Simulation summary

formula & space group & functional & remark & result \\
\hline
SrHgBr4 & I41/a & r2SCAN+rVV10 & - & calculated minimum direct energy gap 2.62 eV; calculated energy gap including spin-orbit interaction 2.49 eV \\
CuFe(PO4)2 & P21/m & HSE06 & - & calculated minimum direct energy gap 1.25 eV \\
KAgSeCl6 & P312 & HSE06 & - & calculated minimum direct energy gap 3.19 eV; calculated energy gap including spin-orbit interaction 3.00 eV; calculated minimum vertical band gap in the presence of SOC 3.02 eV \\
LiZnVF6 & P321 & HSE06 & - & calculated minimum direct energy gap 3.69 eV \\
uranophane (CaU2Si2O10(OH)2·5H2O) & P21 & HSE06 & - & calculated minimum direct energy gap 4.00 eV; calculated energy gap including spin-orbit interaction 3.74 eV; calculated minimum vertical band gap in the presence of SOC 3.75 eV \\
Tl2MnF8 & P-1 & HSE06 & - & calculated minimum direct energy gap 0.57 eV \\
rubidium hyperoxide & Immm & HSE06 & - & calculated minimum direct energy gap 2.44 eV \\
K2PmDySe4 & P2/m & HSE06 & 4f levels left out & calculated minimum direct energy gap 2.64 eV \\
C7H7ClN2 & P-1 & HSE06 & - & calculated minimum direct energy gap 4.63 eV; calculated energy gap including spin-orbit interaction 4.47 eV \\
MgInGaSe4 & I-4 & HSE06 & - & calculated minimum direct energy gap 2.67 eV; calculated energy gap including spin-orbit interaction 2.53 eV; calculated minimum vertical band gap in the presence of SOC 2.53 eV \\
Cs2TlMoBr6 & Fm-3m & r2SCAN+U+rVV10 & - & calculated minimum direct energy gap 3.02 eV; calculated energy gap including spin-orbit interaction 2.77 eV \\
KHTeOF4 & P21 & HSE06 & - & calculated minimum direct energy gap 6.97 eV; calculated energy gap including spin-orbit interaction 6.69 eV; calculated minimum vertical band gap in the presence of SOC 6.88 eV \\
C6H12N2O5 & C2/c & r2SCAN+rVV10 & - & calculated minimum direct energy gap 6.03 eV \\
TlCd2F5 & Cmcm & HSE06 & - & calculated minimum direct energy gap 4.86 eV; calculated energy gap including spin-orbit interaction 4.26 eV; calculated minimum vertical band gap in the presence of SOC 4.79 eV \\
Pa2H2Te3 & Immm & HSE06 & - & calculated minimum direct energy gap 0.50 eV \\
PaHfMoO6 & P-31c & HSE06 & - & calculated minimum direct energy gap 3.12 eV \\